Calculated properties

HSE06+D3(BJ) gives ordered Hf0.25Zr0.25Ti0.5Te2 [P2/m] (1/1 SL) a D(E) averaged from about 0.4 eV below to about 0.4 eV above E_F of 0.240 states/eV per atom.

MACE-MPA-0 (machine-learned potential) predicts that HfSnTe4 [P3m1] (2 + 2 superlattice) (remark: doubtful: it relaxed to a cell whose proportions differ from the given one's by over 8%) has an enthalpy of formation of -0.49 eV/atom.

OFR2 gives a 2D slab of Co2AsTe2 (2L, θ = 180°, Te atop Co) a D(E) averaged from about 0.2 eV below to about 0.2 eV above E_F of 0.547 states/eV per atom.

PBEsol predicts that KO [Cmce] has a median photon energy of the optical transitions of 9.384 eV.

r²SCAN predicts that MoNi [Pmma] has a theoretical density of 9.980 g cm⁻³, a mean distance to the closest neighbouring atom of 2.583 Å, a lattice parameter a of 4.246 Å, a b-axis length of 2.607 Å, a lattice constant c of 4.649 Å and an average distance d_avg from Ni to the 12 nearest atoms of 2.623 Å.

PBEsol gives MgAlGaSe4 [P222] (3/3 SL) a V/N of 24.9 Å3/atom.

PET-OMat-S (machine-learned potential) gives YbPt2As2 [Fmmm] a V/N of 19.2 Å3/atom.

WC gives Cs3Rb3TeSe5 [P31m] (1/1 SL) (remark: doubtful: it includes the strain energy of another functional's geometry) an enthalpy of formation of -1.05 eV/atom.

r²SCAN gives Ti2TaWMo2Co2 [Pmm2] (1 + 1 superlattice) a net magnetization of 0.36 μB/atom.

PBEsol predicts that BAl2PSb2 [Imm2] has a theoretical band gap of 0.00 eV.

TM predicts that TiTaMo4 [F-43m] has a D(E) averaged from about 0.4 eV below to about 0.4 eV above E_F of 0.771 states/eV per atom.

PET-OMat-S (machine-learned potential) predicts that La2PdPtGa2N2 [P21/m] (2 + 2 superlattice) has a Voigt–Reuss–Hill shear modulus of 47.33 GPa, a Hill-averaged Young's modulus of 124.5 GPa, an isotropic Poisson ratio (VRH) of 0.316, a longitudinal sound speed in the polycrystalline material of 4.509 km/s, a shear sound speed (polycrystalline) of 2.339 km/s and a Debye temperature from elastic wave velocities of 297.8 K.

r²SCAN predicts that Zr3Ti3CN2 [P-31m] (2/2 SL) has a D(E) averaged from about 0.4 eV below to about 0.4 eV above E_F of 0.697 states/eV per atom, an electron spin polarization in an energy window around E_F of -4.49 % and a largest local spin magnetic moment μ_spin of 0.121 μB.

HSE06 predicts that Ba2Ag4Zn2SiGe [Pmm2] (1 + 1 superlattice) has a theoretical band gap of 0.00 eV.

mBJ predicts that Be8CoIrAl2 [P-4m2] (2 + 2 superlattice) has a median photon energy of the optical transitions of 2.756 eV.

r²SCAN gives RhPb2 [Cmce] a theoretical density of 12.31 g cm⁻³, a mean distance to the closest neighbouring atom of 2.844 Å, a lattice parameter a of 12.88 Å, a b-axis length of 6.586 Å, a lattice constant c of 6.584 Å and an average distance d_avg from Pb to the 4 nearest atoms of 2.887 Å.